PBEsol run on CrPt₆Bi in P4/mmm finished: cell volume per atom = 16 Å³ per atom
PET-MAD-S 1.6+D3(BJ) (machine-learned potential) run on RbKNaSb in P-3m1 finished: lowest zone-center optical phonon frequency (negative if imaginary) = 40.50 1/cm
HSE12 run on BaAgCuAs₂ in P4/nmm finished: cell volume per atom = 21 Å³ per atom
rVV10 run on Mo₄TiSSe₉ in P3m1 finished: c33 = 47.21 GPa, c44 = 13.46 GPa, Poisson's ratio ν_H in the Hill approximation = 0.254